DFT results

La₈Ge₃Se₅ [R3̄m, no. 166] | DFT (PBEsol) | average DOS within approximately ±0.4 eV of the Fermi level 0.343 states/eV per atom
Nb₂MoN₃ [P6̄m2, no. 187], fluorine replacing nitrogen (F_N) (site 2 of 3), 1-in-24 replacement | hybrid DFT (HSE06) (remark: doubtful: the cells may differ in a second way, such as a distortion that only some of them made, so their differences needn't come from the stated change) | average DOS within approximately ±0.4 eV of the Fermi level 0.356 states/eV per atom
LaPdAgSn₂ [P4/nmm, no. 129] | r2SCAN+SOC | average DOS within approximately ±0.4 eV of the Fermi level 0.401 states/eV per atom
MgCu3Zn9 [P-1], neutral Mg-on-Cu antisite (next to 2 Cu and 8 Zn), 26-atom cell | DFT (r2SCAN) | average DOS within approximately ±0.4 eV of the Fermi level 0.291 states/eV per atom